When gallium-site antimony (SbGa) in cubic gallium phosphide (charge -1, spin 1/2, about C3v symmetry, nucleus: Ga with 4 P at 2.35 to 2.37 Å, 3.29 Å from the atom with the most spin, mean of 3 alike) is calculated with HSE (remark: the isotropic part lacks core polarization), the ⁶⁹Ga isotropic hyperfine coupling is -24.5 MHz and the axial hyperfine coupling constant b of ⁶⁹Ga (with A∥ = a + 2b) is 1.97 MHz.
We ran HSE on a pair made of gallium-site lithium and nitrogen-site phosphorus (LiGa–PN) in wurtzite gallium nitride (charge -1, spin 1/2, about C3v symmetry, nucleus: Ga with 4 N at 1.89 to 1.97 Å, 3.62 Å from the atom with the most spin, mean of 6 alike) (remark: the isotropic part lacks core polarization) and found that its ⁶⁹Ga isotropic hyperfine coupling is -13.0 MHz and its axial hyperfine coupling constant b of ⁶⁹Ga (with A∥ = a + 2b) is 0.25 MHz.
We ran HSE on Ca on Ga's site next to a vacancy of O in beta-Ga2O3 in C2/m (charge +2, spin 1/2, on the Ga site with 4 O at a mean 1.84 Å and the O site with 3 Ga at a mean 1.91 Å, about C1 symmetry, nucleus: Ga with 4 O at 1.81 to 1.90 Å, 1.9 Å from the atom with the most spin) (remark: the isotropic part lacks core polarization) and found that its ⁶⁹Ga isotropic hyperfine coupling is -73.0 MHz and its axial hyperfine coupling constant b of ⁶⁹Ga (with A∥ = a + 2b) is -1.22 MHz.
We ran DD-PBE0 on HSE06 geometries on a pair made of an arsenic-on-gallium antisite and gallium-site boron (AsGa–BGa) in zinc blende gallium arsenide (charge +1, spin 1/2, about Cs symmetry, nucleus: Ga with 4 As at 2.45 to 2.49 Å, 5.72 Å from the atom with the most spin) (remark: the isotropic part lacks core polarization) and found that its ⁶⁹Ga isotropic hyperfine coupling is 112 MHz and its axial hyperfine coupling constant b of ⁶⁹Ga (with A∥ = a + 2b) is 4.97 MHz.